Calculated properties

BaCaGa4O8 (Imm2) by HSE06 -> theoretical electronic band gap 4.9 eV
Cd4Al6O12Te (I-43m) by DD-RSH-CAM with spin-orbit coupling -> theoretical electronic band gap 5.2 eV
Ag2BeSiTe4 (I-42m) by HSEsol -> theoretical electronic band gap 0.8 eV
Dy5P4S (I4/m, #87) by r²SCAN (remark: 4f levels left out) -> theoretical electronic band gap 0.0 eV
rubidium calcium fluorocarbonate (P-62m, #189) by HSE06 -> theoretical electronic band gap 6.2 eV
TlHgO (C2/m, #12) by HSE06 -> theoretical electronic band gap 1.6 eV
Zn5TeSe4 (I-4m2, #119) by G0W0 with spin-orbit coupling -> theoretical electronic band gap 2.2 eV
strontium diiodide (Pbca, #61) by HSE06+D3 -> theoretical electronic band gap 4.8 eV
CsPO2S (P-1, #2) by HSE06 -> theoretical electronic band gap 5.6 eV
Mg2HgZnSe4 (I-42m, #121) by HSE06 -> theoretical electronic band gap 2.1 eV
CrSeCl (Pmmn) by HSE06 -> theoretical electronic band gap 1.1 eV
PbSnTe2 (R-3m) by HSE06 -> theoretical electronic band gap 0.7 eV